Calculated properties

compound; space group; system; method; remark; electrical resistivity as a 5 nm thin film at 295 K [micro-ohm cm]; electrical resistivity as a 10 nm thin film at 295 K [micro-ohm cm]; electrical resistivity as a 20 nm thin film at 295 K [micro-ohm cm]
LuCu2; Imma; (101) surface orientation, in-plane transport direction orthogonal to [11-1], no grain boundaries, purely diffuse surface scattering; r²SCAN + a Boltzmann size-effect model; "not checked against measurements; its bulk resistivity comes from a calculation that missed its lab check"; 33.2; 27.5; 24.6
LaCu2Si2; I4/mmm; (111) surface orientation, in-plane transport direction orthogonal to [1-10], no grain boundaries, purely diffuse surface scattering; r²SCAN + a Boltzmann size-effect model; "not checked against measurements; its bulk resistivity comes from a calculation that missed its lab check"; 24.3; 18.6; 15.4
YCoSi2; Cmcm; (101) surface orientation, in-plane transport direction orthogonal to [10-1], no grain boundaries, purely diffuse surface scattering; r²SCAN + a Boltzmann size-effect model; "not checked against measurements; its bulk resistivity comes from a calculation that missed its lab check"; 119; 95.4; 84.2
Ta3B4; Immm; J ∥ [100] on (011), single crystal, Fuchs-Sondheimer-type diffuse surfaces with p = 0; r²SCAN + a Boltzmann size-effect model; "not checked against measurements; its bulk resistivity comes from a calculation that missed its lab check"; 17.5; 12.6; 9.99
Nb3B4; Immm; (101) top surface, current in that plane and perpendicular to [010], single crystal with fully diffuse surfaces; r²SCAN + a Boltzmann size-effect model; "not checked against measurements; its bulk resistivity comes from a calculation that missed its lab check"; 23.3; 17.3; 14.2